Calculated properties

| formula | symmetry | case | method | remark | work function [eV] | expt. |
|---|---|---|---|---|---|---|
| CaBi2 | Cmcm, orthorhombic | (001) surface plane, t_film = 9.0 Å | DFT (PBEsol) | - | 3.64 | - |
| fcc Pd | - | (311) surface plane, t_film = 10.5 Å | PBE+D2 | - | 4.92 | Pd (fcc, Fm-3m): work function = 5.12 eV |
| WN | P63mc, hexagonal | (10-10) surface plane, t_film = 10.0 Å | DFT (PBE) | - | 4.81 | WN (phase not stated): work function = 5 eV |
| η-AuSn4 | Ccce, orthorhombic | (001) surface plane, t_film = 13.3 Å | DFT (PBEsol) | - | 4.13 | - |
| PdTa2Se5 | - | two-dimensional (2D) nanosheet | WC | - | 5.09 | - |
| CoCuAl | - | (100)-oriented film, thickness ≈ 7 Å, Ti substituted for the outermost Al | DFT (PBE) | - | 3.99 | - |
| CsCl-type RuAl | - | (110) surface plane, t_film = 16.8 Å | DFT-LDA | - | 5.01 | - |
| AuTl2 | I4/mcm | (101) surface, 6.7 Å film | DFT (r2SCAN) | - | 3.74 | - |
| HfNiSi2 | Pmn21, orthorhombic | (100) surface plane, t_film = 3.8 Å | DFT (PBEsol) | - | 4.47 | - |
| TaSn2S5Se | Cm, monoclinic | two-dimensional (2D) nanosheet, layer count 2 | DFT-LDA | doubtful | 6.05 | - |
| TaWMo2 | Fm-3m | (110) surface, 4.5 Å film | PW91 | - | 4.64 | - |
| NbN | - | (10-10) film, about 8 Å thick, with In for the outermost Nb | DFT (PBE) | - | 3.93 | - |
| CdSnS3 | R3m, rhombohedral | two-dimensional (2D) nanosheet, layer count 3 | PBE+D3(BJ) | doubtful | 6.65 | - |
| bcc Fe | Im-3m | (001) surface, 9.9 Å film | DFT (PBE) | - | 3.88 | work function = 4.4 eV ((001) face, approximate value) |
| VWMoSi6 | Fmm2, orthorhombic | (100) surface plane, t_film = 6.8 Å | DFT (PBE) | - | 4.21 | - |
| PtNiGeSi | Pmc21 | (010) surface, 11.8 Å film | DFT-LDA | - | 4.89 | - |
| MoCoSi | - | (110)-oriented film, around 8 Å in thickness, indices relative to the ordered structure's axes, outermost Co exchanged for Pt | DFT (PBE) | - | 4.79 | - |
| MgLiBi | F-43m, cubic | (110) surface plane, t_film = 11.4 Å | PBE+D3(BJ) | - | 3.31 | - |
| TaS2 | - | two-dimensional (2D) nanosheet | DFT (r2SCAN) | - | 5.11 | - |
| ordered Hf0.5Zr0.5Se1.5Te0.5 | Pm, monoclinic | two-dimensional (2D) nanosheet, 1L | DFT-LDA | - | 5.14 | - |
| W2MoSi6 | C222, orthorhombic | (001) surface plane, t_film = 13.3 Å | DFT (PBEsol) | - | 4.38 | - |
| Si3C | R3m, rhombohedral | (11-20) surface plane, t_film = 6.6 Å | DFT (r2SCAN) | - | 4.85 | - |
| Mg2ZnPd | Fm-3m, cubic | (110) surface plane, t_film = 6.9 Å | rev-vdW-DF2 | - | 4.11 | - |
| AlB2-type TiB2 | P6/mmm, hexagonal | (11-20) surface plane, t_film = 7.5 Å | DFT (PBEsol) | - | 4.67 | TiB2 (P6/mmm): work function = 3.95 eV (probably effective work function, thermionic emission) |
| MnP-type PtGe | Pnma | (010) surface, 5.5 Å film | DFT (PBEsol) | - | 4.75 | - |
| CoFe | - | (110)-oriented film, thickness ≈ 8 Å, Ti substituted for the outermost Fe | RPBE | doubtful | 3.75 | - |
| HfN | P63/mmc | (10-10) surface, 8.2 Å film | vdW-DF2 | - | 3.43 | HfN (Fm-3m): work function = 3.7 eV |
| NiW | - | (110)-oriented film, slab thickness of about 9 Å | DFT-LDA | - | 4.71 | - |
| In3P2As | I4/mmm, tetragonal | (100) surface plane, t_film = 7.8 Å | DFT (PBEsol) | - | 4.81 | - |
| ordered Ta0.5Nb0.5Ru | P4/mmm, tetragonal | (110) surface plane, t_film = 6.5 Å | DFT (r2SCAN) | - | 4.57 | - |
| RuRh | R-3m, rhombohedral | (11-20) surface plane, t_film = 4.0 Å | DFT (PBE) | - | 4.45 | - |
| MgAu | - | (110)-oriented film, thickness ≈ 9 Å, Cd substituted for the outermost Mg | DFT (PBEsol) | - | 4.53 | - |